Calculated properties

formula & case & theory & remark & result \\
\hline
H-terminated 4H-SiC(0001) (one H per surface Si atom) & reaction Si-H* + Ru(EtCp)2 → Si-Ru(EtCp)* + EtCpH (Ru(EtCp)2 = bis(ethylcyclopentadienyl)ruthenium), 0.98 nm² periodic slab model & r2SCAN+rVV10 & this method missed its lab check on barriers; a lower path may exist; on the hexagonally stacked one of this polytype's two terraces; the saddle covers only part of the step; the saddle may be that of another motion & energy of the transition state with respect to the separated reactants 2.76 eV \\
amorphous SiO₂ surface with an OH density of 4.1 nm⁻² & reaction Mo(CO)6 → Mo(CO)5* + CO at a full inhibitor layer of CF3COOH (bound by CF3COOH + OH* → C2O2F3* + H2O; 3.4 per nm²), less one molecule per cell,, 1.45 nm² periodic slab model & HSE06-D3(BJ)//r2SCAN+rVV10 & not checked against measurements; one patch of a glass that a learned potential made; the slab has a lower form & energy of the transition state with respect to the separated reactants 0.85 eV; energy barrier with respect to the adsorbed state 1.47 eV; inhibitor-induced shift in transition-state energy (inhibited minus uninhibited surface, each at its best site) 0.60 eV; ΔE, separated reactants → adsorbed products 0.47 eV; overall reaction energy, separated reactants to separated products 0.67 eV \\
amorphous Si₃N₄ with 4.3 NH₂ and 4.3 NH per 100 Å² of surface & reaction N-H* + Hf(NEtMe)4 → N-Hf(NEtMe)3* + HNEtMe (Hf(NEtMe)4 = tetrakis(ethylmethylamido)hafnium) at a full inhibitor layer of acetylacetone (enol) (bound by Hacac + NH2* → C5H7O2* + NH3; 3.4 per nm²), 1.16 nm² periodic slab model & rev-vdW-DF2//r2SCAN+rVV10 & not checked against measurements; from a constrained structure, not a true saddle; its edge-sharing tetrahedra may be unusually reactive; one patch of a glass that a learned potential made; the slab has a lower form & energy of the transition state with respect to the separated reactants 7.11 eV; energy barrier with respect to the adsorbed state 7.83 eV; inhibitor-induced shift in transition-state energy (inhibited minus uninhibited surface, each at its best site) 7.70 eV \\
bare Ru(0001) surface & reaction HfCp(NMe2)3 → Hf(C5H5)(NMe2)2* + NMe2* (HfCp(NMe2)3 = (cyclopentadienyl)tris(dimethylamido)hafnium) at a full inhibitor layer of butanal (bound by butanal → C4H7O* + ½ H2; 3.8 per nm²), less one molecule per cell,, 1.57 nm² periodic slab model & r2SCAN+rVV10 & not checked against measurements; from a constrained structure, not a true saddle; the inhibitors move aside, over an unknown barrier; the top may be a constrained point on the way into the layer & energy of the transition state with respect to the separated reactants 0.27 eV; inhibitor-induced shift in transition-state energy (inhibited minus uninhibited surface, each at its best site) 2.76 eV \\
clean alpha-Al₂O₃ (0001) & reaction CCTBA → CO* + C11H10Co2O5* (dissociative adsorption), 1.37 nm² simulation cell & r2SCAN+rVV10 & this method missed its lab check on barriers; a lower path may exist & ETS − E(separated reactants) 0.23 eV; reverse barrier 0.45 eV \\
amorphous Ta2O5 with 4.7 OH per nm² & reaction O-H* + MoO2Cl2 → O-MoOCl2(OH)* at a full inhibitor layer of ethanol (bound by EtOH + OH* → C2H5O* + H2O; 4.7 per nm²), less one molecule per cell,, 1.27 nm² cell & rev-vdW-DF2//r2SCAN+rVV10 & not checked against measurements; one patch of a glass that a learned potential made; the slab has a lower form & energy of the transition state with respect to the separated reactants -0.34 eV; energy barrier with respect to the adsorbed state 0.56 eV; inhibitor-induced shift in transition-state energy (inhibited minus uninhibited surface, each at its best site) 1.09 eV; ΔE, separated reactants → adsorbed products -0.51 eV \\
bare Cu(111) surface & reaction [C2H3O2]* + HfCl4 → Cl* + [C2H3O2]HfCl3* at a full inhibitor layer of acetic acid (bound by AcOH → C2H3O2* + ½ H2; 6.7 per nm²), less one molecule per cell,, 1.48 nm² periodic slab model & r2SCAN+rVV10 & not checked against measurements; a higher saddle may lie on the way; from a constrained structure, not a true saddle & energy of the transition state with respect to the separated reactants -1.74 eV; energy barrier with respect to the adsorbed state 0.54 eV \\
amorphous HfO₂ surface with an OH density of 6.7 nm⁻² & reaction O-[C3H9Si]* + HfCpCl3 → O-Hf(C5H5)Cl2* + [C3H9Si]Cl (HfCpCl3 = trichloro(cyclopentadienyl)hafnium) at a full inhibitor layer of (dimethylamino)trimethylsilane (bound by SiMe3(NMe2) + H* → SiC3H9* + C2H7N; 2.5 per nm²), less one molecule per cell,, 1.19 nm² periodic slab model & r2SCAN+rVV10 & not checked against measurements; one patch of a glass that a learned potential made & energy of the transition state with respect to the separated reactants 0.97 eV; energy barrier with respect to the adsorbed state 2.25 eV; ΔE, separated reactants → adsorbed products -0.44 eV; overall reaction energy, separated reactants to separated products -0.18 eV \\